Simulation summary

crystal & system & functional & remark & l = 0 component of the spin population in the atom's PAW augmentation sphere [electrons] & p contribution to the atom's net spin in its projector augmented-wave (PAW) sphere [electrons] \\
\hline
amorphous indium gallium zinc oxide with an atomic ratio of In:Ga:Zn = 4:1:1 & O atom (neighbours In at 2.08 Å (which has 4 O), In at 2.11 Å (6 O), Zn at 2.11 Å (4 O), In at 2.25 Å (6 O); 2.93 Å from the defect) at an O vacancy holding one H (charge 0; as H on metal; the missing O was bonded to 3 In and 1 Ga; nearest metals In at 1.8 Å, In at 1.9 Å, In at 2.5 Å, In at 3.3 Å and In at 3.4 Å) & DFT-r2SCAN & a learned potential made the glass; it may ionize in a larger cell; this form is never the stable one in HSE06 & 0.007 & 0.079 \\